Computed values

We ran TASK on a silicon dangling bond back-bonded to three silicon atoms near the interface of HfO2 with Si(001) (d = 0.6 Å into Si, interface 1: upper Si(001)/HfO2) (remark: one site in one model; a nearby site is lower; a lower state of another sort isn't counted; the same calculation in HSE06 failed its lab check) and found that its effective U for charge state 0 is 0.94 eV.
We ran HISS on oxygen interstitial (O_i) in a-In-Ga-Zn-O with In:Ga:Zn = 4:1:1 (site geometry at q = 0: peroxide, O(1)–In 2.21, 2.24 Å, O(2)–In 2.16, 2.19, 2.36 Å) (remark: a learned potential made the glass; not checked against measurements, and a related check on crystals missed; a single hole may be bound too weakly; one site in one model; includes a lasting rearrangement of the glass) and found that its effective correlation energy U_eff is -0.86 eV.
When a +2 charged peroxide defect (self-trapped holes) in amorphous indium gallium zinc oxide (In:Ga:Zn = 1:3:2) (within a few Å of an O site at EV, initially d(O–Zn) = 1.89, 1.98 Å and d(O–In) = 2.04 Å) is calculated with HISS (remark: a learned potential made the glass; not checked against measurements, and a related check on crystals missed; a single hole may be bound too weakly; one site in one model), the effective correlation energy U_eff is 0.17 eV.
We ran HISS on a +2 charged peroxide defect (self-trapped holes) in amorphous indium gallium zinc oxide (In:Ga:Zn = 1:1:2) (within a few Å of an O site at EV, initially d(O–Zn) = 1.82, 1.91 Å and d(O–In) = 2.14 Å) (remark: a learned potential made the glass; not checked against measurements, and a related check on crystals missed; a single hole may be bound too weakly; one site in one model; its electronic state is unsure) and found that its effective correlation energy U_eff is -1.45 eV.
We ran TASK on missing O atom near the interface of amorphous SiO2 with amorphous InGaZnO4, atomistic model 2 (site with 1 Ga, 2 In and 1 Zn neighbors in amorphous InGaZnO4, 2.1 Å away from interface 2) (remark: one site in one model; not converged with the cell's size; a charge may be bound only by the small cell; a lower structure may be missing; the same calculation in HSE06 missed its lab check) and found that its effective U for charge state +1 is -2.09 eV.
We ran r²SCAN on an O2 molecule at an interstitial site in amorphous InGaZnO with an In:Ga:Zn ratio of 1:3:6 (site adjoining a void, optimized at q = 0 to O2 of spin multiplicity 3, one O with a 2.32 Å bond to Zn, the other with no M–O bond) (remark: a learned potential made the glass; not checked against measurements, and a related check on crystals missed; one site in one model; includes a lasting rearrangement of the glass) and found that its effective correlation energy U_eff is 0.32 eV.
We ran HISS on H interstitial near the interface of coherent Si0.75Ge0.25 on Si(001) (depth 1.3 Å in Si0.75Ge0.25 (interface 1), 2-fold Si coordination for q = +1, 1-fold for q = -1) (remark: one site in one model; its depth differs with its charge; the same calculation in HSE06 missed its lab check) and found that its effective U for charge state 0 is -0.35 eV.
When an O vacancy near the interface of SiO2 on Si3N4 (0.2 Å into the amorphous Si3N4 from interface 1, at a site bonded to 2 Si) is calculated with TASK (remark: one site in one model; the defect moves or rebonds away from this site; not converged with the cell's size; the same calculation in HSE06 missed its lab check), the effective U for charge state +1 is -0.97 eV.
When an O vacancy near the interface of amorphous Al2O3 on amorphous InGa3Zn2O8 (2.8 Å into the amorphous InGa3Zn2O8 from interface 2, at a site bonded to 3 Ga + 1 Zn) is calculated with HISS (remark: one site in one model; a lower structure may be missing; the same calculation in HSE06 missed its lab check), the effective U for charge state +1 is -2.01 eV.
When Ge dangling bond with two Ge and one O back bonds near the Ge(001)/Al2O3 interface (d = 0.8 Å into Ge, interface 1: upper Ge(001)/Al2O3) is calculated with HISS (remark: one site in one model; the same calculation in HSE06 failed its lab check on Si and SiC), the effective U for charge state 0 is 0.59 eV.
When near-interfacial V_O in an amorphous Al2O3/InGaZn4O7 bilayer, both layers amorphous (site in the amorphous Al2O3 film, 4.1 Å off interface 1, CN = 3 (Al)) is calculated with r²SCAN (remark: one site in one model; the defect moves or rebonds away from this site; not converged with the cell's size; a lower structure may be missing; the same calculation in HSE06 missed its lab check), the effective U for charge state +1 is -1.68 eV.
We ran HISS on a +2 charged peroxide defect (self-trapped holes) in amorphous indium gallium zinc oxide (In:Ga:Zn = 4:2:3) (in a few-Å radius around an O site at the VB edge, original nearest neighbors Zn 1.91 Å, In 2.11 Å, In 2.12 Å) (remark: a learned potential made the glass; not checked against measurements, and a related check on crystals missed; a single hole may be bound too weakly; one site in one model) and found that its effective correlation energy U_eff is 0.04 eV.
We ran HSE06 (relaxed in HSE06) on interstitial oxygen in amorphous InGaZnO4 (at a site where it rests at charge 0 as a peroxide ion, with O bonded to Ga at 2.04 Å, Zn at 2.16 Å, In at 2.27 Å, and O bonded to Ga at 2.06 Å, Ga at 2.15 Å, In at 2.42 Å) (remark: a learned potential made the glass; not checked against measurements, and a related check on crystals missed; one site in one model) and found that its effective correlation energy U_eff is -0.54 eV.
When O-site N in amorphous In-Zn mixed oxide ([In]:[Zn] = 1:1) (at the position of a host O atom formerly bound to In (2.08 Å), In (2.12 Å) and In (2.15 Å)) is calculated with DD-PBE0 (remark: a learned potential made the glass; not checked against measurements, and a related check on crystals missed; a single hole may be bound too weakly; one site in one model; may include the glass's own relaxation; includes a lasting rearrangement of the glass), the effective correlation energy U_eff is 1.10 eV.
We ran HISS on a Ga vacancy near the interface of Al2O3 on GaN(0001) (GaN side of interface 1, the Ga-face (0001) of GaN facing Al2O3, 6.1 Å in, 4 N neighbours) (remark: one site in one model; not converged with the cell's size; the same calculation in HSE06 missed its lab check) and found that its effective U for charge state -2 is 0.14 eV.
We ran DD-PBE0 on molecular O2 at an interstitial site in a-Ga-Zn-O (Ga:Zn atomic ratio 1:5) (site adjoining a void, optimized at q = 0 to O2 of spin multiplicity 3, one O with a 2.49 Å bond to Zn, the other with no M–O bond) (remark: a learned potential made the glass; not checked against measurements, and a related check on crystals missed; one site in one model) and found that its effective correlation energy U_eff is 0.08 eV.
We ran HSE06 on an O2 molecule at an interstitial site in amorphous InGaZnO with an In:Ga:Zn ratio of 2:1:2 (void-adjacent site whose q = 0 configuration is triplet O2 with neither O metal-bound) (remark: a learned potential made the glass; not checked against measurements, and a related check on crystals missed; one site in one model) and found that its effective correlation energy U_eff is 0.44 eV.
We ran HSE06 on N_O in amorphous In-Ga-Zn-O (In:Ga:Zn = 2:1:3) (oxygen site, original nearest neighbors: Ga 1.87 Å, Zn 1.97 Å, Zn 2.02 Å, Zn 2.20 Å) (remark: a learned potential made the glass; not checked against measurements, and a related check on crystals missed; a single hole may be bound too weakly; one site in one model) and found that its effective correlation energy U_eff is -0.04 eV.
We ran HISS on a Ge dangling bond (backed by two Si and one Ge) near the interface of SiO2 on relaxed Si0.5Ge0.5(001) (0.5 Å into the Si0.5Ge0.5 from interface 2) (remark: one site in one model; the same calculation in HSE06 failed its lab check on Si and SiC) and found that its effective U for charge state 0 is 0.82 eV.
We ran TASK on a Si vacancy near the interface of Si3N4 on Si(001) (9.3 Å into the Si from interface 2, at a site bonded to 4 Si) (remark: one site in one model; a nearby site is lower; a lower state of another sort isn't counted; the defect moves or rebonds away from this site; the same calculation in HSE06 missed its lab check) and found that its effective U for charge state 0 is 0.76 eV and its effective U for charge state -1 is 0.20 eV.
We ran DD-PBE0 on N on O's site in amorphous In-Ga-Zn oxide (In:Ga:Zn = 5:1:3) (at an O site originally bonded to Ga at 1.88 Å, In at 2.16 Å, In at 2.18 Å, In at 2.23 Å) (remark: a learned potential made the glass; not checked against measurements, and a related check on crystals missed; a single hole may be bound too weakly; one site in one model) and found that its effective correlation energy U_eff is -0.09 eV.
We ran HSE06 on near-interfacial V_O in an amorphous Al2O3/SiO2 bilayer, both layers amorphous (site in the amorphous Al2O3 film, 5.2 Å off interface 1, CN = 4 (Al)) (remark: one site in one model; includes a wider rearrangement of the stack; not converged with the cell's size; this method missed its lab check) and found that its effective U for charge state 0 is 1.49 eV.
When oxygen interstitial (O_i) in a-In-Ga-Zn-O with In:Ga:Zn = 2:1:1 (at a site where it rests at charge 0 as a peroxide ion, with O bonded to Ga at 1.87 Å, In at 2.22 Å, and O bonded to Zn at 2.12 Å, In at 2.13 Å, In at 2.50 Å) is calculated with DD-PBE0 (remark: a learned potential made the glass; not checked against measurements, and a related check on crystals missed; a single hole may be bound too weakly; one site in one model; includes a lasting rearrangement of the glass), the effective correlation energy U_eff is -0.62 eV.
We ran r²SCAN on N on O's site in amorphous Ga-Zn oxide (Ga:Zn = 2:1) (at an O site originally bonded to Ga at 1.84 Å, Ga at 1.88 Å, Zn at 1.96 Å) (remark: a learned potential made the glass; not checked against measurements, and a related check on crystals missed; a single hole may be bound too weakly; one site in one model) and found that its effective correlation energy U_eff is 0.05 eV.
We ran TASK on interstitial H in the near-interface region of a pseudomorphic Al0.25Ga0.75N/GaN(0001) heterostructure (2.5 Å into the Al0.25Ga0.75N from interface 1, the Ga face, (0001), of GaN against Al0.25Ga0.75N, bonded to 1 N at charge +1, bonded to 3 Ga at charge -1) (remark: one site in one model; the same calculation in HSE06 missed its lab check) and found that its effective U for charge state 0 is -1.85 eV.
When an N vacancy near the interface of a SiO2 layer on the polar faces of GaN (depth 3.9 Å in GaN, interface 1 = Ga-polar (0001) GaN meeting SiO2, 4 Ga nearest neighbours) is calculated with r²SCAN (remark: one site in one model; not converged with the cell's size; the same calculation in HSE06 missed its lab check), the effective U for charge state +2 is -0.04 eV.
When an interstitial H defect in the near-interface region of a SiO2/4H-SiC(1-100) stack (2.9 Å into the 4H-SiC from interface 1, bonded to 1 C + 1 Si at charge +1, bonded to 3 Si at charge -1) is calculated with TASK (remark: one site in one model; its depth differs with its charge; the same calculation in HSE06 missed its lab check), the effective U for charge state 0 is -1.32 eV.
When V_O near the orthorhombic Hf0.5Zr0.5O2(100)/amorphous SiO2 interface (1.8 Å from interface 1 on the o-Hf0.5Zr0.5O2 side, site with 2 Hf and 1 Zr neighbours) is calculated with TASK (remark: one site in one model; the same calculation in HSE06 missed its lab check), the effective U for charge state 0 is 1.38 eV and the effective U for charge state -1 is -0.25 eV.
We ran HSE06 (relaxed in HSE06) on N on O's site in amorphous In-Ga oxide (In:Ga = 3:1) (at an O site originally bonded to Ga at 1.93 Å, In at 2.14 Å, In at 2.16 Å, In at 2.27 Å) (remark: a learned potential made the glass; not checked against measurements, and a related check on crystals missed; one site in one model) and found that its effective correlation energy U_eff is -0.88 eV.
When an O vacancy near the interface of amorphous HfO2 on amorphous Al2O3 (3.0 Å into the amorphous HfO2 from interface 2, at a site bonded to 2 Hf) is calculated with HSE06 (remark: one site in one model; a lower structure may be missing; this method missed its lab check), the effective U for charge state +1 is 0.40 eV.
We ran r²SCAN on oxygen interstitial (O_i) in a-In-Ga-Zn-O with In:Ga:Zn = 1:1:4 (at a site where it rests at charge 0 as a peroxide ion, with O bonded to Zn at 1.94 Å, Zn at 2.02 Å, Zn at 2.26 Å, and O bonded to In at 2.11 Å, In at 2.19 Å) (remark: a learned potential made the glass; not checked against measurements, and a related check on crystals missed; a single hole may be bound too weakly; one site in one model) and found that its effective correlation energy U_eff is -0.57 eV.
When extra H atom at an interstitial site near the amorphous ZrO2/amorphous SiO2 interface (d = 4.6 Å from interface 1 into a-ZrO2, bonding: 1 O (q = +1), 3 Zr (q = -1)) is calculated with HSE06 (remark: one site in one model; the H stays a proton, with its electrons on the stack's own atoms; its depth differs with its charge; this method missed its lab check), the effective U for charge state 0 is -2.70 eV.